Calculations on Co4PdPt3 in I4/mmm with EAM (force field) yield a bulk modulus of 230 GPa.
With DFT (PBEsol), we obtain for In4PAsSb2 in R3m a bulk modulus of 50 GPa.
With PET-OMAD-S (machine-learned potential), we obtain for In4BSb5 in Imm2 a bulk modulus of 47 GPa.
Calculations on HfV2C3 in P-3m1 with DFT (PBEsol) yield a bulk modulus of 293 GPa.
Calculations on Nb2Ni in P6_3/mmc with DFT (PBEsol) yield a bulk modulus of 196 GPa.
Calculations on SrNiH6 in R-3m with MACE-MPA-0 (machine-learned potential) yield a bulk modulus of 44 GPa.
With BEEF-vdW, we obtain for CsAuS2 in P4/mbm a bulk modulus of 21 GPa.
With DFT (PBEsol), we obtain for Ga5PAsSb3 in R3m a bulk modulus of 58 GPa.
With DFT (PBEsol), we obtain for Y2MgAl in P4/mmm a bulk modulus of 55 GPa.
With MACE-MPA-0 (machine-learned potential), we obtain for NbNiSn in F-43m a bulk modulus of 168 GPa.
Calculations on AlNi2Cu3 in P6/mmm with DFT (PBEsol) yield a bulk modulus of 161 GPa.
With DFT (PBEsol), we obtain for K2GaInO4 in P2/m a bulk modulus of 106 GPa.
With DFT (LDA), we obtain for MgLu2SnO6 in R-3 a bulk modulus of 128 GPa.
With MACE-MPA-0 (machine-learned potential), we obtain for Be2Ge2BiSb3 in C2 a bulk modulus of 60 GPa.
Calculations on Li2BaSiO4 in I-42m with SevenNet-l3i5 (machine-learned potential) yield a bulk modulus of 78 GPa.
With DFT (PBEsol), we obtain for SrCdZn2Sn in Imm2 a bulk modulus of 51 GPa.
With DFT (r2SCAN), we obtain for Cd2V2O7 in C2/m a bulk modulus of 95 GPa.
Calculations on CsBiSTe in R3m with DFT (LDA) yield a bulk modulus of 37 GPa.
With MACE-MPA-0 (machine-learned potential), we obtain for YCo2Sn in Fm-3m a bulk modulus of 117 GPa.
Calculations on TaWMo2 in Cmmm with PET-OMat-S (machine-learned potential) yield a bulk modulus of 247 GPa.
Calculations on K2ScSbTeS3 in Pm with DFT (PBEsol) yield a bulk modulus of 39 GPa.
With DFT (PBEsol), we obtain for Hg4SSeTe2 in P3m1 a bulk modulus of 46 GPa.
Calculations on Ca3AuAl3Ge2 in P-62m with DFT (PBEsol) yield a bulk modulus of 69 GPa.
Calculations on CuNiBi2In8 in I4/mmm with MACE-MPA-0 (machine-learned potential) yield a bulk modulus of 42 GPa.
Calculations on Pd2P in Fm-3m with DFT (LDA) yield a bulk modulus of 194 GPa.
With PET-OMat-S (machine-learned potential), we obtain for CsLiTe in Pnma a bulk modulus of 11 GPa.
With DFT (PBEsol), we obtain for Cs2Ga2Br5Cl in P1 a bulk modulus of 7 GPa.
Calculations on Mg4Cu2SnGe in P-6m2 with PET-MAD-S 1.6 (machine-learned potential) yield a bulk modulus of 58 GPa.
With PET-OMAD-S (machine-learned potential), we obtain for PbSi2Ge3 in P3m1 a bulk modulus of 59 GPa.
With DFT (PBEsol), we obtain for CaMgGe2Al in I-4m2 a bulk modulus of 57 GPa.
Calculations on YScZn4 in C2/m with DFT (PBEsol) yield a bulk modulus of 76 GPa.
Calculations on SrAu2Al3 in P6/mmm with SevenNet-l3i5 (machine-learned potential) yield a bulk modulus of 71 GPa.